Calculated properties

According to HSE06, Mg$_3$WO$_6$ [P2$_1$/c] has a ΔE$_f$ of -2.53 eV per atom. According to r2SCAN, LiNbO$_2$ [P$\bar{6}$m2] has a ΔE$_f$ of -2.58 eV per atom. At the r2SCAN level, a (01$\bar{1}$5) slab of Sm$_2$SnSb [R$\bar{3}$m] shows a surface energy γ of 0.86 J m-2. At the r2SCAN level, TiNi$_3$ [P6$_3$/mmc] shows a ΔE$_f$ of -0.45 eV per atom. As measured, TiNi3 (DO24, P63/mmc) has a formation enthalpy of -140 kJ/mol. According to r2SCAN, BaCeO$_3$ [Imma] has a modulus of rigidity of 49 GPa and a modulus of elasticity of 129 GPa. At the r2SCAN level, AuTa$_{14}$C$_7$S$_{14}$ [R$\bar{3}$] shows a bulk modulus B$_0$ of 68 GPa. According to r²SCANh, Zn15PbSn8Si8As32 [P-4] has a volume per atom of 23.7 Å³/atom. According to r2SCAN, MoCoSi [Pnma] has a largest atomic magnetic moment of 0.66 Bohr magnetons, a magnetization of 0.28 T, an absolute spin polarisation at the Fermi level of 34 % and an energy change from FM to the most stable non-FM ordering of 7 meV per magnetic atom. At the HSE06 level, Cd$_3$ZnO$_4$ [P$\bar{4}$3m] shows a ΔE$_f$ of -1.12 eV per atom. According to r2SCAN, Sc$_{10}$Zr$_5$Ru$_{10}$Ag$_9$Al [I4] has a bulk modulus B$_0$ of 133 GPa. According to r2SCAN, Hf$_3$Cu$_4$Sn$_4$ [P$\bar{4}$3m] (elements: metals) has a ΔE for the lowest-energy site swap of two unlike atoms of 1.59 eV. According to derived from HSE06, and from the study of self-trapping (r²SCAN, with the carrier's self-interaction removed), with any spin-orbit correction, Ca$_2$BiTaO$_6$ [R3] has a computed energy gap, corrected for any spin-orbit coupling, minus the depth of the self-trapped hole (STH) state measured from the VBM of 1.87 eV. At the DD-RSH-CAM with spin-orbit coupling level, CdTe [I-43d] shows a computed excess of the smallest direct bandgap over the fundamental bandgap at the DD-RSH-CAM level of 0.00 eV. According to PET-MAD, on structures that it relaxed and DFT didn't, a (110) slab of Ba$_4$ZnO [P4/nmm] (remark: on (110), N next to Ba, H to O) has a MLIP energy of adjacent coadsorbed NH$_3$ fragments (MLIP-relaxed structures) of -0.35 eV. At the HSE06+D3 level, Li9CuIn4F24 [R-3] shows a computed direct gap E$_g$^dir of 3.19 eV, a computed energy gap including spin-orbit interaction of 3.18 eV, a ρ of 4.06 g/cc and an E$_{hull}$ (compound itself excluded from the hull) of 72 meV per atom. At the r2SCAN level, La$_3$ScNi$_4$ [Pmm2] shows a bulk modulus B$_0$ of 59 GPa. According to r2SCAN, Cs$_2$Li$_2$CuGaS$_4$ [Ibam] has a net magnetization of 0.00 Bohr magnetons per atom. According to r2SCAN, CmHf16V(CN2)9N18 [P3] has a largest atomic magnetic moment of 6.41 Bohr magnetons, a magnetization of 0.00 T and an energy change from FM to the most stable non-FM ordering of -1 meV per magnetic atom. At the r2SCAN level, Sr$_2$Ti$_2$Sb$_2$OF$_2$ [I4/mmm] shows a largest atomic magnetic moment of 0.54 Bohr magnetons, a magnetization of 0.00 T, an absolute spin polarisation at the Fermi level of 0.00 % and an energy change from FM to the most stable non-FM ordering of -30 meV per magnetic atom. At the HSE06 level, MnSn2O5 [Cc] shows a ΔE$_f$ of -1.71 eV per atom. At the r2SCAN level, a (100) slab of AlTi$_7$N$_8$ [Fm$\bar{3}$m] shows a r²SCAN ΔE$_{ads}$(F) of -2.18 eV. At the r2SCAN level, Nb$_2$SiTe$_4$ [P2$_1$/c] shows a ρ of 6.25 g/cc, an E$_{hull}$ (compound itself excluded from the hull) of -28 meV per atom and a cohesive energy (E$_{coh}$) of 4.36 eV per atom. At the r²SCAN+rVV10 level, TlNd$_4$Te$_3$ [I4/mmm] shows a ΔE$_f$ of -1.46 eV per atom. At the r2SCAN level, Mg$_2$Nb$_2$C [P$\bar{3}$m1] (face: (0 0 1)) shows an area-weighted mean surface energy from the Wulff construction of 1.21 J m-2, a dominant facet family's share of the equilibrium crystal shape (ECS) area of 49 %, a Wulff shape flatness of 2.1, an elongation of the equilibrium morphology of 1, a Wulff crystal sphericity of 0.80 and an E$_{form}$ (5 nm NP) of -0.099 eV per atom.